{"compound": "rhombohedral Ca3NiMnO6", "space_group": "R-3c", "method": "r²SCAN+U", "single-axis rms displacement u_rms (Ca, 298 K) [Å]": 0.074, "single-axis rms displacement u_rms (Ni, 298 K) [Å]": 0.075, "single-axis rms displacement u_rms (Mn, 298 K) [Å]": 0.055, "single-axis rms displacement u_rms (O, 298 K) [Å]": 0.077}
{"compound": "WCl4", "space_group": "P-1", "method": "r²SCAN+U+rVV10", "single-axis rms displacement u_rms (W, 298 K) [Å]": 0.120, "single-axis rms displacement u_rms (Cl, 298 K) [Å]": 0.147}
{"compound": "orthorhombic Ni2GaO2(BO3)", "space_group": "Pbam", "method": "r²SCAN+U", "single-axis rms displacement u_rms (Ni, 298 K) [Å]": 0.063, "single-axis rms displacement u_rms (Ga, 298 K) [Å]": 0.061, "single-axis rms displacement u_rms (B, 298 K) [Å]": 0.064, "single-axis rms displacement u_rms (O, 298 K) [Å]": 0.068}
{"compound": "monoclinic NbO2", "space_group": "P21/c", "method": "DFT-r2SCAN", "single-axis rms displacement u_rms (Nb, 298 K) [Å]": 0.054, "single-axis rms displacement u_rms (O, 298 K) [Å]": 0.071}
{"compound": "half-Heusler LuPtSb", "method": "DFT-r2SCAN", "single-axis rms displacement u_rms (Lu, 298 K) [Å]": 0.070, "single-axis rms displacement u_rms (Pt, 298 K) [Å]": 0.076, "single-axis rms displacement u_rms (Sb, 298 K) [Å]": 0.069}
{"compound": "full-Heusler Cu2MnIn", "method": "DFT-r2SCAN", "single-axis rms displacement u_rms (Cu, 298 K) [Å]": 0.121, "single-axis rms displacement u_rms (Mn, 298 K) [Å]": 0.094, "single-axis rms displacement u_rms (In, 298 K) [Å]": 0.103}
{"compound": "monoclinic Ba(BrO3)2", "space_group": "C2/c", "method": "DFT-r2SCAN", "single-axis rms displacement u_rms (Ba, 298 K) [Å]": 0.109, "single-axis rms displacement u_rms (Br, 298 K) [Å]": 0.117, "single-axis rms displacement u_rms (O, 298 K) [Å]": 0.145}
{"compound": "sudovikovite (PtSe2)", "method": "r²SCAN+rVV10", "single-axis rms displacement u_rms (Pt, 298 K) [Å]": 0.080, "single-axis rms displacement u_rms (Se, 298 K) [Å]": 0.088}
{"compound": "monoclinic Pd5B2", "space_group": "C2/c", "method": "DFT-r2SCAN", "single-axis rms displacement u_rms (Pd, 298 K) [Å]": 0.077, "single-axis rms displacement u_rms (B, 298 K) [Å]": 0.097}
{"compound": "orthorhombic Y2Cu2O5", "space_group": "Pna21", "method": "DFT-r2SCAN", "single-axis rms displacement u_rms (Y, 298 K) [Å]": 0.072, "single-axis rms displacement u_rms (Cu, 298 K) [Å]": 0.080, "single-axis rms displacement u_rms (O, 298 K) [Å]": 0.081}
{"compound": "ZnBeSe2", "space_group": "Pna21", "method": "DFT-r2SCAN", "single-axis rms displacement u_rms (Zn, 298 K) [Å]": 0.101, "single-axis rms displacement u_rms (Be, 298 K) [Å]": 0.097, "single-axis rms displacement u_rms (Se, 298 K) [Å]": 0.083}
{"compound": "hübnerite (MnWO4)", "method": "r²SCAN+U", "single-axis rms displacement u_rms (Mn, 298 K) [Å]": 0.083, "single-axis rms displacement u_rms (W, 298 K) [Å]": 0.066, "single-axis rms displacement u_rms (O, 298 K) [Å]": 0.084}
{"compound": "tetragonal MgAl2GeN4", "space_group": "I-42m", "method": "DFT-r2SCAN", "single-axis rms displacement u_rms (Mg, 298 K) [Å]": 0.066, "single-axis rms displacement u_rms (Al, 298 K) [Å]": 0.058, "single-axis rms displacement u_rms (Ge, 298 K) [Å]": 0.053, "single-axis rms displacement u_rms (N, 298 K) [Å]": 0.062}
{"compound": "orthorhombic CaAl2SiN4", "space_group": "Pmn21", "method": "DFT-r2SCAN", "single-axis rms displacement u_rms (Ca, 298 K) [Å]": 0.073, "single-axis rms displacement u_rms (Al, 298 K) [Å]": 0.060, "single-axis rms displacement u_rms (Si, 298 K) [Å]": 0.054, "single-axis rms displacement u_rms (N, 298 K) [Å]": 0.065}
{"compound": "anticotunnite Cs2S", "method": "r²SCAN+rVV10", "single-axis rms displacement u_rms (Cs, 298 K) [Å]": 0.178, "single-axis rms displacement u_rms (S, 298 K) [Å]": 0.170}
{"compound": "cubic SnS2", "space_group": "Fd-3m", "method": "DFT-r2SCAN", "single-axis rms displacement u_rms (Sn, 298 K) [Å]": 0.094, "single-axis rms displacement u_rms (S, 298 K) [Å]": 0.096}